First-principles data

BaCa2PbCl8 (space group P2/m) | r²SCAN+rVV10 | electrons per atom (filled shells, Ba 5p): 6.0 | band centre from the valence band top (filled shells, Ba 5p): -10.89 eV | electrons per atom (filled shells, Pb 6s): 2.0 | band centre from the valence band top (filled shells, Pb 6s): -5.70 eV | electrons per atom (filled shells, Pb 6p): 1.2 | electrons per atom (filled shells, Cl 3p): 5.7
Ta2Nb3W2 (space group C2/m) | DFT (r2SCAN) | electrons per atom (filled shells, Ta 5d): 3.9 | band centre from the Fermi level (filled shells, Ta 5d): -1.92 eV | electrons per atom (filled shells, Nb 4d): 4.3 | band centre from the Fermi level (filled shells, Nb 4d): -1.85 eV | electrons per atom (filled shells, W 5d): 5.0 | band centre from the Fermi level (filled shells, W 5d): -2.04 eV
Ca2MnNi4As3 (space group P-4m2) | DFT (r2SCAN) | field gradient Vzz (Ca): -0.84 ×10²¹ V/m² | field gradient's asymmetry (Ca): 0.78 | quadrupole coupling size (Ca): 0.830 MHz | highest NQR line (Ca): 0.166 MHz | field gradient Vzz (Mn): 2.18 ×10²¹ V/m² | field gradient's asymmetry (Mn): 0.00
CsTbS2 (space group R-3m) | r²SCAN+rVV10 | electron density of states mass: 1.2 m_e | effective density of conduction states at 300 K: 3.1e+19 per cm³ | distance to the next conduction band: 2.10 eV | hole mass: 0.93 m_e | hole density of states mass: 1.9 m_e | effective density of valence states at 300 K: 6.5e+19 per cm³